{"compound": "pristine Rh(111)", "system": "surface Rh atom (bonded to 9 Rh, and to O of the adsorbate; 0.1 Å above the adsorbate-free surface's top heavy atom) beside the adsorbed product of the step W(CO)5* → W(CO)4* + CO* (earlier: W(CO)6 dissociates at its bond to CO), adsorbed at an areal density of 1.01/nm²", "method": "RPBE ΔSCF on r2SCAN+rVV10 geometries", "remark": "its lab check passed, but had no case like this; the product may have lower forms", "EB(Rh 3d5/2) (EF = 0, calibrated to one experimental line) [eV]": 306.80, "ΔBE(Rh 3d5/2) vs. the substrate peak [eV]": -0.42}